With rev-vdW-DF2//r²SCAN+rVV10, we obtain for the reaction Ru(PhEt)(Et-chd) → Ru(PhEt)* + Et-chd (Ru(PhEt)(Et-chd) = (1-ethyl-1,4-cyclohexadiene)(ethylbenzene)ruthenium) on amorphous HfO2 with no terminating surface groups (1.19 nm² of surface per supercell) (remark: r2SCAN+rVV10 missed its lab check on barriers; a lower path may exist; crowded by its periodic images; one patch of a glass that a learned potential made) a surface reaction barrier starting from the adsorbed state of 1.63 eV and a transition-state level, with the zero of energy at the separated reactants of 0.22 eV.
Calculations on the reaction C2H6ClSi* + H2 → C2H7ClSi + H* at a full inhibitor layer of dichlorodimethylsilane (bound by SiMe2Cl2 + H* → SiC2H6Cl* + HCl; 2.8 per nm²) on a-SiO2 with a surface OH coverage of 4.1 per nm² (1.45 nm² of surface per supercell) with rev-vdW-DF2//r²SCAN+rVV10 (remark: r2SCAN+rVV10 missed its lab check on layers' densities and losses; one patch of a glass that a learned potential made; the slab has a lower form) yield a surface reaction barrier starting from the adsorbed state of 2.49 eV, a transition-state level, with the zero of energy at the separated reactants of 2.42 eV, an E(adsorbed products) − E(separated reactants) of 0.92 eV, a ΔE_rxn (separated reactants → separated products) of 1.26 eV and a product desorption energy of 0.34 eV.